Computed values

We ran r2SCAN-D4//PBE0-D3(BJ) on the gas-phase reaction ZrCp(OMe)3 → ZrCp(OMe)2 + OMe (remark: not checked against measurements) and found that its bond dissociation enthalpy (BDE) at 298 K is 422.6 kJ/mol.

We ran DFT (r2SCAN) on B2 MgAg in Pm-3m (remark: not checked against measurements) and found that its S_F, summed over both spins is 33.1 Å⁻², its mean Fermi velocity v_F is 14.0 ×10⁵ m/s and its g(E_F), electronic density of states per atom at the Fermi level is 0.271 states/(eV atom).

When an O atom (bonded to 2 In and 1 Ga; to 3 In and 1 Ga without the defect; 2.28 Å from the defect) at interstitial H (charge -1; as a hydroxyl; nearest metals Ga at 2.4 Å, In at 2.4 Å, Zn at 2.5 Å, Zn at 2.7 Å and In at 3.1 Å) in amorphous multicomponent oxide with In, Ga and Zn cations in a mole ratio of 2:2:1 is calculated with LAK on r2SCAN geometries (remark: such values missed their lab check; a learned potential made the glass; metals trap two of the electrons, and in HSE06 such forms are almost never as stable as charge +1; includes a lasting rearrangement of the glass), the C_Q (e²qQ/h) of ¹⁷O is 3.41 MHz.

We ran PBEsol on r2SCAN geometries on the (10-12) coherent twin boundary in Sc in P63/mmc, hexagonal (remark: not checked against measurements) and found that its planar fault energy is 172 mJ/m².